With rev-vdW-DF2, we obtain for an ordered monolayer of the aminosilane C11H19NSi (O-H* + R-SiMe2(NMe2) → O-SiMe2R* + HNMe2, R = benzyl) on α-quartz SiO2(0001) with 9.7 geminal silanols per nm² (3.25 molecules per nm², 2 per cell) a mean number of surface anchoring bonds of 1 per molecule and an average length of the bonds between the molecule's silicon and surface oxygen of 1.69 Å.